Computed values

Within PET-OMat-S (machine-learned potential), Co₃Ni₂Al₅ (P4/mmm, #123) is found to have a volume of 11.8 Å³ per atom.
The (110) surface of HfCoNiIn (F-43m) (4.4 Å film) was studied in DFT (PBEsol), where its net magnetic moment equals 0.00 μB per atom.
Within hybrid DFT (HSE06), the Hf₄MoGe₃(101) surface (I4/mcm, #140) (film thickness 9.3 Å) (remark: doubtful: it includes the strain energy of another functional's geometry) is found to have a surface energy of 1.94 J/m².
Within hybrid DFT (HSE06), La3GaSi (P21/m) is found to have a theoretical band gap of 0.00 eV.
Within hybrid DFT (HSE06), Au2Cu3InSn6 (Cm) is found to have a density of states within about 0.4 eV of the Fermi level of 0.298 states/eV per atom.
Within DFT (PBEsol), selenium incorporated on the arsenic sublattice (Se_{As}) in Sr₂SbSnAs (P-1, #2) (1-in-6 replacement) is found to have a substitution energy of -1.06 eV.
the ordered GaP₀.₅Sb₀.₅(010) surface (Cm, #8) (film thickness 8.2 Å) was studied in hybrid DFT (HSE06), where its theoretical band gap equals 1.49 eV.
Within v2-sregTM, V₂IrC (P6₃/mmc, #194) is found to have a density of states within about 0.2 eV of the Fermi level of 0.604 states/eV per atom.
Within vdW-DF, the BaMgO₂(001) surface (Pnma, #62) (film thickness 12.0 Å) (remark: doubtful: it includes the strain energy of another functional's geometry) is found to have a surface energy of 1.13 J/m².
Within HSE06+D3, a sheet of PtSSe (C2/m, #12) (2-layer slab) is found to have an electron affinity of 4.43 eV.
A neutral missing arsenic atom (V_{As}) in SrCr₂As₂ (I4/mmm, #139) (25-site supercell, all Δμ = 0 relative to the elemental phases) was studied in PET-OMat-S (machine-learned potential) (remark: not the ground state), where its formation energy equals 2.98 eV.
Within PET-OMAD-S+D3(BJ) (machine-learned potential), the LiVSe₂(11-20) surface (R3m, #160) (film thickness 16.8 Å) is found to have a surface energy of 1.59 J/m².